Computed values

crystal  symmetry  system  functional  remark  result
CuAlGe2P4  I-4  neutral Cu-on-Ge antisite (site 1 of 2), 32-atom cell  PBE  -  mean outward shift of the defect site's first shell of neighbours -0.078 Å; largest shift of a host atom 0.085 Å
Bi2InSbTe6  Cm  nanosheet, layer count 2  PBE+D3(BJ)  -  hole mass (harmonic mean over directions) 0.306 m_e
α-GeTe  R3m  (11-20) surface, 10.5 Å film  HSE06  -  ionization potential 5.15 eV
ordered Al0.375Ga0.625N  I-4m2  -  PBEsol  -  calculated band gap 2.53 eV
Sc2InN3  P-3m1  Hg atom occupying an In lattice site (Hg_In), +3% biaxial strain in the (0001) plane (cubic {111}), 1 in 4 substituted  LDA  doubtful  net spin moment of the cell 0.483 μB; largest spin moment on one atom 0.048 μB
W2Ag(010)  Fmmm  4.4 Å thick layer  MACE-MPA-0 (machine-learned potential)  -  surface energy 1.75 J/m²
In2PBr  Pmn21  -  r2SCAN  -  mean electron mass 0.38 electron masses
WMo  Cmmm  (010) surface, 6.7 Å film  PBEsol  -  work function 4.87 eV
KPt2Se3  R-3m  neutral Se vacancy, 24-atom cell  LAK  -  calculated gap between filled and empty levels 0.171 eV
4H(b)-TaSe2  -  nanosheet, layer count 2  optB86b-vdW  -  density of states within about 0.2 eV of the Fermi level 0.680 states/eV per atom
SiS2  P4_2/nmc  nanosheet, 1-layer  r2SCAN+D3(BJ)  -  hole mass (harmonic mean over directions) 0.622 m_e
Zn3CdTeSe2S  Cm  -  PBEsol  -  hole mass (harmonic mean over directions) 0.220 m_e; energy of mixing from Zn4TeSe2S and Cd4TeSe2S in the P-42m structure 11.29 meV/atom